Simulation summary

compound  space group  system  theory  result
PdSiS4  #10  -  PBEsol+DMFT  largest lasting moment of a d shell in the paramagnet 0.000 μB; largest instantaneous moment of a d shell 0.988 μB
FeCoNi2  #44  at the lattice parameters of RuCoNi2  PBEsol+DMFT  largest lasting moment of a d shell in the paramagnet 2.318 μB; largest instantaneous moment of a d shell 2.639 μB
NiVO4  #13  at the lattice parameters of FeVO4  PBEsol+DMFT  largest lasting moment of a d shell in the paramagnet 1.019 μB; largest instantaneous moment of a d shell 1.494 μB; mass enhancement of the quasiparticles 3.071
SrCuTeO6  #163  biaxially strained by +0.8% in the (0001) plane  PBEsol+DMFT  largest lasting moment of a d shell in the paramagnet 0.270 μB; largest instantaneous moment of a d shell 0.981 μB; mass enhancement of the quasiparticles 1.277
C14H24N2NiO15P4  #15  under 1 GPa pressure  PBEsol+DMFT  largest lasting moment of a d shell in the paramagnet 1.850 μB; largest instantaneous moment of a d shell 1.893 μB
niobium monoxide (NbO)  #221  shear strain of +4.5% between the [001] and [110] directions  PBEsol+DMFT  largest lasting moment of a d shell in the paramagnet 0.108 μB; largest instantaneous moment of a d shell 1.583 μB; mass enhancement of the quasiparticles 1.132
FeCo2NiPd  #2  P-1 ordering, 80% unlike pairs  PBEsol+DMFT  largest lasting moment of a d shell in the paramagnet 2.161 μB; largest instantaneous moment of a d shell 2.554 μB
LaCoH5  #71  under 2 GPa pressure  PBEsol+DMFT  largest lasting moment of a d shell in the paramagnet 0.219 μB; largest instantaneous moment of a d shell 1.310 μB; mass enhancement of the quasiparticles 1.508
TiSHCl  #160  -  PBEsol+DMFT  largest lasting moment of a d shell in the paramagnet 0.041 μB; largest instantaneous moment of a d shell 1.491 μB
Cu4NiSi2S7  #5  under 3 GPa pressure  PBEsol+DMFT  largest lasting moment of a d shell in the paramagnet 0.743 μB; largest instantaneous moment of a d shell 1.066 μB; mass enhancement of the quasiparticles 1.499
Fe6GaTl  #123  -  PBEsol+DMFT  largest lasting moment of a d shell in the paramagnet 2.194 μB; largest instantaneous moment of a d shell 2.534 μB
BaMn2Ge2  #139  biaxially strained by +2% in the (001) plane  PBEsol+DMFT  largest lasting moment of a d shell in the paramagnet 2.566 μB; largest instantaneous moment of a d shell 3.012 μB